At the MACE-MPA-0 (machine-learned potential) level, MgSc2C [R-3m] shows a c44 of 16.15 GPa, a Poisson's ratio (Hill) of 0.275, an aggregate compressional wave velocity VP of 5.600 km/s, a S-wave velocity of the polycrystalline material of 3.122 km/s and an elastic Debye temperature θD of 388.5 K.
At the HSE06 level, Ti2Ge5C7 [R3m] shows a theoretical lowest direct bandgap of 2.281 eV.
According to r2SCAN+SOC, IrRh2Pt [I-4m2] has a N(E) within ~0.2 eV of EF of 1.237 states/eV per atom and an average Fermi velocity of 3.879 10⁵ m/s.
At the HSE12s level, In3Ga4P4As3 [R3m] shows an electron effective mass m* of 0.08 m₀.
According to SCAN, Ni₃Zn [P4/mmm] has a net spin moment of 0.4 μ_B/atom.
At the PBEsol level, CaRh₃SiGe [P6̄m2] shows a c33 of 332.2 GPa, a c44 of 91.98 GPa, a Drude plasma energy ħω_p averaged over directions of 5.098 eV, a free-carrier plasma energy in the ab plane of 2.975 eV, an unscreened plasma frequency along c of 7.763 eV and a bulk resistivity × MFP, directional mean of 13.82 10⁻¹⁶ Ω m².
At the BLYP level, NaBrF₂ [P6₃/mmc] shows a theoretical VBM–CBM gap of 1.3 eV.
At the HSE06 level, Nb₃Bi [Pm3̄n] (remark: doubtful: it includes the strain energy of another functional's geometry) shows an E_form of -0.1 eV atom⁻¹.
At the r2SCAN level, BeMgZn₂Te₄ [P4̄2m] shows an E_form of -0.6 eV atom⁻¹.
According to r2SCAN, Ga₂AlAs₃ [P3m1] has a unit-cell edge length a of 4.010 angstrom, a c of 9.819 angstrom, a volumetric mass density of 4.750 g/cc, a mean distance to the closest neighbouring atom of 2.453 angstrom, a shortest As–X distance (X in the first shell) of 2.451 angstrom and a longest As bond length in the first coordination shell of 2.460 angstrom.
At the LDA level, cubic zirconium(IV) oxide shows a wavenumber of the lowest-lying optical phonon at the Brillouin zone centre (negative if imaginary) of 264.7 cm⁻¹, a mean high-frequency relative permittivity of 5.802, a mean long-wavelength refractive index of 2.409 and a birefringence n∥ − n⊥ relative to the optic axis of 0.000. As measured, it has an electronic permittivity of 4.8 (cubic) and a refractive index of 2.17 (cubic). As measured, ZrO2 (baddeleyite, P21/c) has a size of the birefringence of 0.07 (single crystal, at 589 nm).
According to HISS+SOC, BaAl₂Sn₃ [P6/mmm] (same cell size and shape as BaGa₂Sn₃) (remark: doubtful: the k-mesh, or the interpolation on it, may be too coarse) has a N(E) within ~0.2 eV of EF of 0.330 states/eV per atom.
According to r2SCAN, MgZnPb₂As₄ [I4̄] ([100] axis strained uniaxially by +1.2%) has a wavenumber of the lowest-lying optical phonon at the Brillouin zone centre (negative if imaginary) of 48.92 cm⁻¹.
At the PET-MAD-S 1.6 (machine-learned potential) level, BaAs₃ [P2₁/c] shows an E_form of -0.7 eV atom⁻¹.
According to PET-MAD-S 1.6 (machine-learned potential), Ca3ZnAg2 [P4/mmm] has a volume of 25 Å³ per atom.
According to PBEsol, CaF2-type PtGa₂ ([001] axis strained uniaxially by -1%) has a theoretical VBM–CBM gap of 0.0 eV. As measured, unstrained PtGa2 (CaF2 type, Fm-3m) has a band gap of 0 eV (a metal, no gap).
According to WC, Al3PAsSb [C2221] has a theoretical lowest direct bandgap of 1.143 eV.
According to PBEsol, zinc orthosilicate (Zn₂SiO₄) [I4̄2m] has a bulk modulus K of 108 GPa.
According to PET-OMat-S (machine-learned potential), L10 VPt ([001] axis strained uniaxially by -1%) has a wavenumber of the lowest-lying optical phonon at the Brillouin zone centre (negative if imaginary) of 169.1 cm⁻¹.
According to SevenNet-l3i5 (machine-learned potential), La₆GaFeO₂ [Fm3̄m] (remark: not the ground state) has a volume of 26 Å³ per atom.
At the EAM (force field) level, Mg₂Pb₃ [R3̄m] (strained +3.6% in shear between [0001] and [112̄0]) (remark: without LO-TO splitting) shows a highest-frequency Γ mode without LO–TO splitting of 189 cm⁻¹.
At the rMS-RPBEl level, HfSi₅C₆ [R3] (ε_biax = +3% in the (0001) plane) shows a theoretical VBM–CBM gap of 1.4 eV.
According to PBEsol, CuGeAsS [R3m] has an E_form of -0.2 eV atom⁻¹.
At the r2SCAN+SOC level, AlGaSe₃ [Cc] shows an E_form of -0.8 eV atom⁻¹.
According to r2SCAN+rVV10, LaNiCuGa [R3m] ([11̄00] axis strained uniaxially by +1.5%) has a N(E) within ~0.2 eV of EF of 0.664 states/eV per atom, an average Fermi velocity of 4.091 10⁵ m/s, an E_strain of 1.489 meV per atom and an axial stress under uniaxial loading (tensile positive) of 1.690 GPa.
At the r2SCAN level, ZrSn₂Se₆ [C2/m] (remark: doubtful: it includes the strain energy of another functional's geometry) shows an E_form of -0.8 eV atom⁻¹.
According to r2SCAN0, MgZnO2 [P-4m2] (-4.5% biaxial strain in the (001) plane, other dimensions held) has a theoretical VBM–CBM gap of 4.7 eV. In the lab, Mg0.5Zn0.5O (alloy) shows a band gap of 4.5 eV (film).
At the rSCAN level, Rb2ZnGeS4 [I-42m] shows an electron effective mass m* of 0.69 m₀.
According to r2SCAN+SOC, TaCu₂ [P6₃/mmc] has a N(E) within ~0.2 eV of EF of 0.647 states/eV per atom.
At the r2SCAN level, InGaTe [P3m1] (uniaxially strained by +2% along [0001], zero transverse strain) shows a N(E) within ~0.2 eV of EF of 0.304 states/eV per atom, an average Fermi velocity of 8.317 10⁵ m/s, an E_strain of 1.818 meV per atom and an axial stress under uniaxial loading (tensile positive) of 0.994 GPa.
According to r2SCAN+D3(BJ), SnPt2S6 [C2/m] has a unit-cell edge length a of 11.36 angstrom, a b lattice parameter of 3.578 angstrom, a c of 9.913 angstrom, a volumetric mass density of 6.303 g/cc, a mean distance to the closest neighbouring atom of 2.403 angstrom and a β angle of the conventional unit cell of 113.6 degrees.
According to BEEF-vdW, ordered AuBr₁.₅Cl₀.₅ [Pm] (at a pressure of 2 GPa) has a N(E) within ~0.2 eV of EF of 0.766 states/eV per atom.